First-principles data

Formula	Space group	Theory	Result
defect chalcopyrite cadmium indium telluride	-	DD-RSH-CAM with spin-orbit coupling	calculated DD-RSH-CAM direct–fundamental gap difference Eg,dir − Eg 0.00 eV
rhombohedral La2Pd15Ag2	R-3m	r2SCAN	modulus of elasticity in shear 39 GPa; E-modulus 107 GPa